First-principles data

* gaseous tris(ethylcyclopentadienyl)yttrium (Y(EtCp)3), C atom (bonded to 3 H and C; one of 3 alike), isolated molecule: HSE06 ΔSCF on r²SCAN+rVV10 geometries (remark: its lab check passed, but lacked some of these elements) C 1s binding energy (referenced to the vacuum level, calibrated to one measured line) 290.40 eV, C 1s CLS relative to C coordinated to 4 H in an isolated CH4 molecule -0.44 eV
* gas-phase dissociative ionization e⁻ + Si(iPr)Cl3 → Si(iPr)Cl2⁺ + Cl + 2 e⁻: r²SCAN-D4//ωB97X-D3(BJ) (remark: not checked against measurements) 0 K thermochemical limit for the reaction 11.86 eV
* gaseous W(PH3), name: (phosphine)tungsten: PBE0-D3(BJ)//ωB97X-D3(BJ) (remark: a ground state's spin is unsure; the neutral has a lower form) electronic energy difference E(septet) − E(quintet) -0.25 eV
* SiH3F adsorbed on Si/Ti-terminated C54-TiSi2(131) (axes a < b < c): RPBE//rev-vdW-DF2 (remark: the same calculation in rev-vdW-DF2 missed its lab check on binding energies) harmonic free energy of adsorption at 10 Pa and 200 °C 0.59 eV, harmonic free energy of adsorption at 10 Pa and 300 °C 0.84 eV, harmonic free energy of adsorption at 10 Pa and 400 °C 1.09 eV
* B3-type AlN with cation-site occupancies of 4.17% Mg and 2.08% V, stress-free, one quasi-random Al45Mg2VN48 cell: r²SCAN+rVV10 (remark: not checked against measurements) E − Ewz 59.6 meV per formula unit
* Si-terminated IrSi(011) slab (axes b < a < c) carrying adsorbed IrF3: optB88-vdW//rev-vdW-DF2 (remark: the same calculation in rev-vdW-DF2 missed its lab check; some starts fell apart, so it may be short-lived) adsorption energy, with more negative values meaning stronger binding -5.06 eV, formation energy referenced to solid Ir and gas-phase HF and H2 0.16 eV
* wurtzite BeO (P63mc), vacancy of O next to interstitial H, in its lowest form at each charge: HSE06 (remark: not checked against measurements) relaxation volume of the defect with charge -3, electron chemical potential at the VBM 15.8 Å^3, V_rel (q = -3, EF = CBM) -8.2 Å^3, ∂E^f/∂ε_biax, (001) plane, tensile ε > 0, q = -3, EF = VBM -367 meV/%, strain derivative of the defect formation energy for uniaxial stress along [100] (tensile strain positive), charge state -3, EF at the VBM, minimum over defect orientations -187 meV/%, upper limit over orientations of the formation energy vs. tensile strain slope, uniaxial stress along [100], charge -3, Fermi energy at the valence band edge -71 meV/%
* In-Ga-Zn oxide (amorphous, 3:1:2 metal atomic ratio), Zn atom (bonded to 5 O; to 4 O without the defect; 3.43 Å from the defect) at an O vacancy holding one H (charge +1; as H on metal; the missing O was bonded to 1 In, 1 Ga and 2 Zn; nearest metals Ga at 1.7 Å, In at 2.2 Å, Zn at 2.9 Å, Zn at 3.0 Å and Zn at 3.0 Å): r²SCAN (remark: not checked against measurements; a learned potential made the glass; includes a lasting rearrangement of the glass; without the cell's charged background, about 0.2 eV higher per unit of positive charge; with the core hole its sign may differ) initial-state Zn 1s core-level binding energy shift relative to the Zn average in the defect-free film 0.21 eV, initial-state Zn 1s core-level shift (CLS) from the same atom's binding energy in the pristine structure 0.20 eV
* Ga2O3 (C2/m), β-gallia-type structure, axes b < c < a, β = 104°, in tension along [010], other stresses relaxed: r²SCAN (remark: past the first instability in r2SCAN) minimum eigenvalue of the acoustic tensor at 10% tensile strain -22.5 GPa, minimum eigenvalue of the acoustic tensor at 15% tensile strain -658.2 GPa
* shorted MIM structure with ruthenium-terminated RuAl(001) plates and a (001)-oriented P4mm BaTiO3 insulator, 16 cation planes thick, ending in TiO2 below and BaO above, CsCl-type RuAl strained to fit the film, abrupt single-domain model, polarized away from the top interface: TASK on r²SCAN+rVV10 geometries (remark: the same calculation in HSE06 missed its lab check; the electrode is strained by up to 5.9%; carriers spilled into the film in r2SCAN+rVV10, so barriers and fields reflect a pinned band edge, not the interface) Φn (P pointing away from the interface) -0.10 eV, electron Schottky barrier height with polarization pointing toward the interface -0.01 eV, hole barrier Φh at the interface with negative bound polarization charge 2.72 eV, depth of the valence-band maximum below the electrode Fermi level (P toward the interface) 2.63 eV
* bare Mo(110), reaction Hf(NMe2)4 → Hf(NMe2)3* + NMe2* (Hf(NMe2)4 = tetrakis(dimethylamido)hafnium) at a full inhibitor layer of acetylacetone (enol) (bound by Hacac → C5H7O2* + ½ H2; 3.3 per nm²), less one molecule per cell,, 1.54 nm² cell: r²SCAN+rVV10 (remark: an unconfirmed saddle) Hf–N distance of the forming or breaking bond in the activated complex 2.75 Å, Hf–Mo distance of the forming or breaking bond in the activated complex 4.19 Å, N–Mo distance of the forming or breaking bond in the activated complex 2.57 Å
* antiparallel bilayer of WS2 in AbA BaB stacking, sites lettered from the bottom, anions in capitals: rev-vdW-DF2 (remark: not checked against measurements) vacuum-aligned VBM (upper-side vacuum) -5.568 eV, E_CBM − E_vac (top side) -4.166 eV
* Ru atom dissolved interstitially in amorphous Ta2N, relaxed from the largest voids, mean over sites: r²SCAN (remark: not checked against measurements; a learned potential made the glass; the glass settled further at some sites) insertion energy relative to bulk Ru 0.15 eV
* CH3CH(CH3)NCHCHNC(CH2)CH3 adsorbed on Al/Ni-terminated NiAl(110): detailed balance with unit sticking on optB88-vdW//rev-vdW-DF2 (remark: the same calculation in rev-vdW-DF2 missed its lab check on binding energies) log10(k_des/s⁻¹) at 200 °C -4.8, log10(k_des/s⁻¹) at 300 °C -0.3, log10(k_des/s⁻¹) at 400 °C 2.8
* polar Pca2₁ phase of HfO2 with 3.12 cat.% Sr and compensating vacancies on 1.56% of O sites, stress-free, one quasi-random Hf31SrO63 cell: HSE06 on r²SCAN+rVV10 geometries (remark: not checked against measurements) calculated band gap Eg (counting any defect levels) 5.29 eV
* wurtzite Ga0.75Sc0.25N with Y on 2.08% of the cation sites, stress-free, one quasi-random Ga35Sc12YN48 cell, uniform polarization reversal through the layered hexagonal structure: PBEsol (remark: the same calculation in r2SCAN+rVV10 missed its lab check; real films switch at far lower fields) Ec (intrinsic, max. path slope, forward) 22.8 MV/cm, backward intrinsic coercive field (maximum-slope estimate from the switching path) 22.8 MV/cm
* InGaZnO4 (IGZO) (#10), complex of the O self-interstitial and an Al dopant on a Zn site, Ga and Zn ordered in rows, charge +1, C1 symmetry, local vibrational mode: the 3rd highest of 4: HSE06 at r²SCAN's lattice (remark: its lab check passed, but had no case like this; may lie within the host's longitudinal optical band) harmonic vibrational frequency 718 1/cm
* low quartz (silica), complex of the H interstitial and an As dopant on a Si site, net spin 0 μB at charge +2 and 1 μB at charge +1: HISS (remark: it has rearranged away from the named sites; one charge is never the lowest (negative U); the pair isn't bound at some charges; such values missed their lab check) vertical transition energy for radiative electron capture, initial charge state +2 1.75 eV, vertical photoionization energy for hole emission from charge state +2 7.23 eV
* reaction of adsorbed WOF4 with adsorbed SiH3 to form adsorbed WOF3 and SiH3F on W(110): r²SCAN+rVV10//rev-vdW-DF2 (remark: the same calculation in rev-vdW-DF2 missed its lab check) reaction barrier referenced to the separately adsorbed reactants 0.59 eV
* silicon-I, complex of the F interstitial and substitutional Pt, charge 0, spin 1/2, about Cs symmetry, nucleus: Si with 4 Si at 2.36 Å, 5.93 Å from the atom with the most spin, mean of 2 alike: r²SCAN on HSE06 geometries (remark: sensitive to the k-mesh; the isotropic part lacks core polarization) isotropic hyperfine interaction with the ²⁹Si nucleus -33.2 MHz, A_dip(²⁹Si) (A∥ = A_iso + 2A_dip) -4.30 MHz
* amorphous SiO2 with one OH group to six Si (modelled as Si36O75H6), reaction Si-OH + NH3 → Si-NH2 + H2O of one molecule with one Si-OH bond, at one 1.61 Å bond picked for a low transition state, with the attacked Si bonded to 4 O, and the leaving O to 1 H and 1 Si at an angle of 125° to the bond: transition-state theory on r²SCAN+rVV10 (remark: not checked against measurements; the glass is a bond-switching model; other bonds change too; may be several orders of magnitude too high; rough, as the saddle's unstable mode wasn't resolved; no tunnelling or back reaction) log10(r/s⁻¹) for the per-bond rate r at 25 °C and an equilibrium gas pressure of 1 bar -12.8
* otherwise H-covered 4H-SiC(0001) with bilayer steps, reaction PH3(g) → PH2* + H* (dissociative adsorption; PH2 goes to the Si atom and H to the C atom) at an atom of a step's edge and a top atom bonded to it (bare C and bare Si), 2.62 nm² cell: transition-state theory on r²SCAN+rVV10 (remark: this method missed its lab check on barriers) log10 of the reaction rate per free site in s⁻¹ from the gas at 1 Torr and 1100 °C 4.0, log10 of the reaction rate per free site in s⁻¹ from the gas at 1 Torr and 1350 °C 3.9, log10 of the reaction rate per free site in s⁻¹ from the gas at 1 Torr and 1600 °C 3.9, log10 of the rate coefficient in s⁻¹ for crossing the barrier out of the adsorbed state at 1100 °C 10.2, log10 of the rate coefficient in s⁻¹ for crossing the barrier out of the adsorbed state at 1350 °C 10.6, log10 of the rate coefficient in s⁻¹ for crossing the barrier out of the adsorbed state at 1600 °C 10.8
* beta-silicon nitride, C interstitial, net spin 0 μB at charge +4 and 1 μB at charge +3: r²SCAN (remark: a lower electronic state was found; an unsure charge correction; one charge would lose its carrier to a band; such values missed their lab check) spectral width of the emission at T = 0 K (e⁻ capture, initial q = +4) 0.62 eV
* single Mo adatom on Pd-substituted Cu(100) (Pd in 1/4 of the top layer): r²SCAN+rVV10 (remark: the added element's arrangement is assumed) adatom–Cu bond length (shortest) at the lowest-barrier diffusion transition state 2.48 Å, saddle-point height over the outermost atom of the clean surface, lowest-energy hopping path 2.02 Å, Bader charge at the transition state for the most favourable hop 0.43 e, abs(μ_spin) on the adatom (Hirshfeld, easiest-hop saddle) 4.37 μ_B